Simulation summary

Formula, Space group, System, Theory, Calculated min. direct gap [eV], expt.
IrLiSe2, R-3m, "(11-20) biaxial strain, ε = -1.5%", WC, 0.743, -
ZnMoO4, P2/c, -, HSE06, 3.552, band gap = 3.22 eV (wolframite)
AsLaO6Ra2, Fm-3m, -, B1WC, 5.258, -
Rb2Zn2OSe2, C2/m, -, r2SCAN, 2.479, -
t-zirconium(IV) oxide, -, -, LDA (VWN), 4.066, "ZrO2 (tetragonal, P42/nmc): smallest direct gap = 5.87 eV (film, nanostructure, 5 nm layers in Al2O3 nanolaminate, Al2O3 absorption subtracted, optical transmission and reflection)"
NaAu (sodium auride), Fm-3m, -, GLLB-SC, 3.772, -
stannite Cu2GeHgS4, I-42m, "(110) biaxial strain, ε = +0.5%", PBE0, 1.761, "unstrained Cu2GeHgS4 (high-temperature orthorhombic, Pmn21): band gap = 1.6 eV"
Ag4I5Li, R-3m, in the Na4LiI5 lattice, HSE06, 2.423, -